{"formula": "bare Si(111), with adatoms and rest atoms (2×2)", "case": "Cl atom (in Cl3Zr; bonded to Zr; one of 3 alike) of reacted ZrCl4 (split into Cl3Zr (on Si) and Cl (on Si)), θ = 0.65 nm⁻²", "xc": "r2SCAN on r2SCAN+rVV10 geometries", "remark": "the real surface's full reconstruction is left out; other products may be lower", "Bader atomic charge q(Cl) in the electronic ground state [e]": -0.60, "Bader atomic charge q(Cl) in the core-hole final state, hole charge counted [e]": 0.07, "adsorbate's uptake of Bader electrons in response to core ionisation (overstates the charge transfer)": 0.39, "range of initial-state Cl 2p3/2 core-level shifts among like atoms (max − min) [eV]": 0.18}